Calculated properties

crystal  symmetry  case  theory  remark  result
BaTiNi2Sb2  R3m  -  MACE-MPA-0 (machine-learned potential)  -  volume per atom 23.0 Å3/atom
VP  -  (10-10) film, about 8 Å thick  DFT (PBE)  -  electron work function 4.64 eV
CsCl-type AlRu(110) surface  -  thickness t = 10.6 Å  r2SCAN meta-GGA  doubtful: it includes the strain energy of another functional's geometry  E_surf 2.47 J m-2
Al₃Pb  Pm3̄m, #221  -  LAK  -  incompressibility 54 GPa
In3NPAs  P3m1  (11-20) surface, 6.0 Å film  DFT (PBEsol)  -  valence band maximum below the vacuum level 5.01 eV
Li4MgHg2Ge  R3m  (11-20) surface, 4.6 Å film  vdW-DF  doubtful: it includes the strain energy of another functional's geometry  E_surf 0.72 J m-2
InGaAl₂Se₆  R3, #146  -  SCAN  doubtful: it includes the strain energy of another functional's geometry  heat of formation -0.68 eV per atom
orthorhombic MgSiN2  Pna21  (010) surface, 12.9 Å film  r2SCAN meta-GGA  doubtful: it includes the strain energy of another functional's geometry  E_surf 2.18 J m-2